DFT results

| Formula | Symmetry | System | Functional | Remark | Result |
|---|---|---|---|---|---|
| H:Si(001)-2×1 | - | band of the bend of H bonded to Ge and Si (mixed with the bend of GeH bonded to two Si; the lower in wavenumber of 2 such; one mode per cell) at the reacting site after the step H* + H* → H2(g) (with both atoms from the first of two neighbouring top atoms that aren't dimerised (SiH-H and GeH-H); each site atom also has an outer H), 2.4 nm² cell | r2SCAN+rVV10 | the product may have lower forms | band composition (share of the assigned motion) 73 % |
| initially bare amorphous HfO2, after replacing 10.0 O per nm² by 2 F each | - | removal of one surface atom as HfF4(g), 1.20 nm² cell | RPBE//r2SCAN+rVV10 | not checked against measurements; a rebuilt layer, which a real surface needn't reach; an upper bound; one patch of a glass that a learned potential made; the slab may be too thin | energy of removal at the most favourable site found, using surface ligands where any are needed -0.15 eV |
| the reaction SiF(CH3)2* → SiFCH3* + CH3* on Ru(0001) | - | - | harmonic transition-state theory on r2SCAN+rVV10//rev-vdW-DF2 | the same calculation in rev-vdW-DF2 missed its lab check on barriers | log10 of the forward rate coefficient in s⁻¹ at 200 °C 10.2; log10 of the forward rate coefficient in s⁻¹ at 300 °C 10.6; log10 of the forward rate coefficient in s⁻¹ at 400 °C 10.9; log10 of the site-normalized backward rate constant in s⁻¹ at unit coverages, 300 °C 5.8 |
| dysprosium-doped Hf0.5Zr0.5O2 in the polar Pca2_1 phase, Dy on 6.25% of cation sites with compensating V_O on 1.56% of O sites | - | stress-free, one quasi-random Hf15Zr15Dy2O63 cell | HSE | not checked against measurements; 4f levels left out | calculated band-gap energy (counting any defect levels) 4.95 eV |
| rutile titanium dioxide | P42/mnm | iridium substituting for titanium | HSE | - | max. stable charge state q 3 e; lowest stable defect charge state -1 e |
| single Mg atom on freestanding graphene with a V3 defect | - | where it lands | r2SCAN+rVV10 | this method missed its lab check | out-of-plane distance from the centre plane of the sheet 0.93 Å |
| NaZn4Sb3 | P63/mmc | r2SCAN structure | r2SCAN + Boltzmann transport with a constant mean free path | not checked against measurements; its Fermi surface is small, so slight doping could change this greatly; it has a gap, or nearly one, in some functional, so may be no metal | relative resistivity change in a transverse magnetic field (orbital effect, averaged over three axes, B times mean free path of 100 T nm) 10 %; relative resistivity change in a transverse magnetic field (orbital effect, averaged over three axes, B times mean free path of 1000 T nm) 220 %; longitudinal orbital magnetoresistance Δρ/ρ at Bℓ = 100 T nm, averaged over three axes 3.9 %; longitudinal orbital magnetoresistance Δρ/ρ at Bℓ = 1000 T nm, averaged over three axes 19 % |
| gas-phase reaction Ta((CH3)3CN)(N(CH3)2)3 → TaH((CH3)3CN)(N(CH3)2)2 + CH3NCH2 | - | - | rev-vdW-DF2//PBE0-D3(BJ) | the same calculation in ωB97M-V missed its lab check on main-group barriers; the saddle lies below the separated products | ΔH‡(298 K), single step 172.5 kJ/mol |